[DFT-r2SCAN] molybdenum (Mo) [#229], interstitial hydrogen (H_i), H at its preferred site, with 4 Mo in its coordination shell: shortest H-Mo interatomic distance = 1.84 angstrom, d(H–nearest ideal Mo site) = 1.76 angstrom